hexagonal La5Sn3 (10-11) surface [#193], La termination above Sn | r²SCAN | magnetization integrated within the sphere around each topmost La atom: 0.27 μB
LiEuSb [Pnma], (001) surface, ending in Eu over Sb | r2SCAN+rVV10 | vacuum work function: 2.21 eV
monoclinic Sr6Pd5O15 [#5], vacant O site (VO), 4c site (0.14, 0.85, 0.85) | HSE06 | E(+1/0) - E_VBM: 0.69 eV | E_CBM - E(+1/0): 1.86 eV | E(0/-1) - E_VBM: 1.53 eV | E_CBM - E(0/-1): 1.02 eV
monoclinic CsKZrS3 [#15], K antisite on the Zr site (KZr) | r2SCAN+rVV10 with HSE06 band edges (remark: further charges may be stable) | E(+3/+1) - E_VBM: 0.78 eV | E_CBM - E(+3/+1): 2.21 eV | E(+1/-1) - E_VBM: 1.25 eV | E_CBM - E(+1/-1): 1.75 eV